Computed values

- Th₂CuAgAsPO₂ (space group Pmm2), superlattice with 1/1 periodicity: r2SCAN theoretical density 9.400 g/cm3, mean nearest-neighbor separation 2.466 angstrom, length of lattice vector a 3.960 angstrom, b-axis length 3.970 angstrom, cell length c 8.690 angstrom, mean As–neighbor distance (4 nearest neighbors) 2.649 angstrom
- Ta₃Nb₃Te₂ (tantalum niobium telluride) (space group R3̄), superlattice with 2/2 periodicity: N12 volume per atom 17.8 Å^3/atom
- MgPb₂SnSe₄ (magnesium lead tin selenide) (space group C2/m): HSE06 ΔEf -0.73 eV atom⁻¹
- Sc₂Se₃ (scandium selenide), nanosheet, parallel-stacked bilayer, Se on top of Se: mTASK ionization energy 6.86 eV